Q: What does r2SCAN+rVV10 give for ordered Sn$_{0.75}$Ge$_{0.25}$Te (Cm)?
A: The calculated density is 6.32 g/cm3, the energy above the convex hull of competing phases is 13 meV atom⁻¹ and the cohesive energy is 3.28 eV/atom.

Task: estimate the r²SCAN result for B3 Ru1 (P$\bar{6}$m2).
Answer: calculated density 6.70 g/cm3, energy above the convex hull of competing phases 42 meV atom⁻¹, cohesive energy 6.41 eV/atom and density of states at the Fermi energy 0.18 per eV per atom

Task: estimate the r2SCAN+rVV10 result for SbSiSe4 (R-3m).
Answer: calculated density 5.35 g/cm3, energy above the convex hull of competing phases 139 meV atom⁻¹, cohesive energy 3.30 eV/atom and density of states at the Fermi energy 0.31 per eV per atom

Q: What does r2SCAN+rVV10 give for SnSiF (C2/m)?
A: The calculated density is 4.35 g/cm3, the energy above the convex hull of competing phases is 100 meV atom⁻¹, the cohesive energy is 4.37 eV/atom and the density of states at the Fermi energy is 0.17 per eV per atom.

Q: What does r²SCAN give for ZrTiCu2Al2 (I-42d)?
A: The calculated density is 5.18 g/cm3, the energy above the convex hull of competing phases is 157 meV atom⁻¹, the cohesive energy is 4.51 eV/atom and the density of states at the Fermi energy is 0.03 per eV per atom.

Q: What does r²SCAN give for Ba1 O1 (P6$_3$/mmc)?
A: The calculated density is 5.12 g/cm3 and the cohesive energy is 5.16 eV/atom.
When Ba1 O1 (Fm-3m) is measured, the cohesive energy is 5.12 eV per atom (atomization enthalpy at 298 K, from measured heats, thermochemical cycle). When Ba1 O1 (rock salt, Fm-3m) is measured, the density is 5.992 g/cm³ (298 K, X-ray density).

Task: estimate the r²SCAN result for Ga2 Ge3 N4 (P1).
Answer: calculated density 5.54 g/cm3 and energy above the convex hull of competing phases 68 meV atom⁻¹

Task: estimate the r2SCAN+D4 result for Br1 O1 Sc1 (Pmmn).
Answer: calculated density 3.83 g/cm3 and energy above the convex hull of competing phases -32 meV atom⁻¹

Task: estimate the r²SCAN result for LuNbO3 (Pbcm).
Answer: calculated density 8.61 g/cm3, energy above the convex hull of competing phases -44 meV atom⁻¹ and cohesive energy 7.15 eV/atom

Q: What does r2SCAN+U give for Mo2O3 (Pbcn)?
A: The calculated density is 6.86 g/cm3 and the energy above the convex hull of competing phases is 20 meV atom⁻¹.

Q: What does r2SCAN+rVV10 give for ScZr2SiP2S12Cl (P-1)?
A: The calculated density is 2.82 g/cm3, the energy above the convex hull of competing phases is 34 meV atom⁻¹ and the cohesive energy is 4.63 eV/atom.

Q: What does r2SCAN+rVV10 give for F13 Tl1 Zr3 (P$\bar{3}$m1)?
A: The calculated density is 4.95 g/cm3, the energy above the convex hull of competing phases is 40 meV atom⁻¹ and the cohesive energy is 5.69 eV/atom.

Q: What does r2SCAN+rVV10 give for B4 Mg1 O7 (Ama2)?
A: The calculated density is 3.28 g/cm3, the energy above the convex hull of competing phases is 13 meV atom⁻¹ and the cohesive energy is 6.63 eV/atom.

Q: What does r²SCAN give for Au2 Pd1 V2 (C2/m) (treated as non-magnetic)?
A: The calculated density is 13.16 g/cm3, the cohesive energy is 4.09 eV/atom and the density of states at the Fermi energy is 1.235 per eV per atom.

Task: estimate the r²SCAN result for As1 Co1 Li1 (P4/nmm).
Answer: calculated density 5.44 g/cm3, energy above the convex hull of competing phases -9 meV atom⁻¹ and density of states at the Fermi energy 0.54 per eV per atom

Q: What does r²SCAN give for Ba1 Se6 Sn1 Y2 (Ima2)?
A: The calculated density is 5.49 g/cm3, the energy above the convex hull of competing phases is 24 meV atom⁻¹ and the cohesive energy is 4.59 eV/atom.